{"formula": "gaseous WO2", "xc": "ωB97M-V//PBE0-D3(BJ)", "remark": "spin-contaminated", "energy of the triplet relative to the singlet [kJ mol⁻¹]": 20.7}
{"formula": "gaseous Ni(SiH2Cl)Cl", "xc": "PW6B95-D3(BJ)//ωB97X-D3(BJ)", "remark": "a species has a lower, rearranged form", "singlet–triplet gap (ET − ES) [kJ mol⁻¹]": 23.4}
{"formula": "gaseous CoCp(CO)(N2)", "xc": "PBE0-D3(BJ)", "remark": "a ground state's spin is unsure", "energy of the triplet relative to the singlet [kJ mol⁻¹]": 23.4}
{"formula": "gaseous [W(NH2)5]2", "xc": "r²SCAN-D4//PBE0-D3(BJ)", "remark": "a ground state's spin is unsure", "energy of the triplet relative to the singlet [kJ mol⁻¹]": -0.9}
{"formula": "gaseous RuO2(SiH3O)2", "xc": "PW6B95-D3(BJ)//ωB97X-D3(BJ)", "singlet–triplet gap (ET − ES) [kJ mol⁻¹]": 28.3}
{"formula": "gaseous Mo(N(CH3)2)3(CH3O)", "xc": "PW6B95-D3(BJ)//ωB97X-D3(BJ)", "singlet–triplet gap (ET − ES) [kJ mol⁻¹]": 34.3}
{"formula": "gaseous Ni(dmap)2", "case": "dmap: 1-dimethylamino-2-propoxide", "xc": "PBE0-D3(BJ)//ωB97X-D3(BJ)", "singlet–triplet gap (ET − ES) [kJ mol⁻¹]": 5.3}
{"formula": "gaseous IrH(acac)Cl", "case": "acac: acetylacetonate", "xc": "r²SCAN-D4//ωB97X-D3(BJ)", "singlet–triplet gap (ET − ES) [kJ mol⁻¹]": 10.0}